{"compound": "La3Al3N2O6", "space_group": "Cm", "system": "-2.4% uniaxial deformation along [001]", "method": "PET-OMat-S (machine-learned potential)", "volume [Å³ per atom]": 15.2}
{"compound": "MgZnSe2", "space_group": "R-3m", "method": "PBE", "remark": "doubtful: the cell is unstable against strain in DFT", "elastic constant C11 [GPa]": 103.8, "elastic constant C12 [GPa]": 55.63, "elastic constant C13 [GPa]": 36.95, "elastic constant C33 [GPa]": 122.4, "elastic constant C44 [GPa]": 12.76}
{"compound": "TaSi5C6", "space_group": "P3m1", "method": "PET-OMat-S (machine-learned potential)", "bulk modulus [GPa]": 202}
{"compound": "TaNb2CN2", "space_group": "C2", "method": "PET-OMat-S (machine-learned potential)", "shear modulus (Hill average) [GPa]": 196.9, "Young's modulus (Hill average) [GPa]": 486.8}
{"compound": "Cd3Be3S5Se", "space_group": "P3m1", "system": "uniaxial strain ∥ [0001]: +2%, transverse dimensions constant", "method": "r2SCAN", "mean distance to the nearest neighbour [Å]": 2.263, "shortest distance from Be to its first shell of neighbours [Å]": 2.079, "longest distance from Be to its first shell of neighbours [Å]": 2.322}
{"compound": "WVS2Te2", "space_group": "P3m1", "system": "biaxial ε∥ = +4.5%, (0001) plane", "method": "LDA", "density of states at the Fermi level [states/eV per atom]": 0.520, "spin polarisation near the Fermi level [%]": -70.28, "largest spin moment on one atom [μB]": 0.546}
{"compound": "C15 ScAl2", "space_group": "Fd-3m", "method": "PBEsol", "volume [Å³ per atom]": 17.8}
{"compound": "ordered Ge2.5Sn0.5N4", "space_group": "R-3m", "method": "PBEsol", "energy of formation [eV per atom]": -0.04}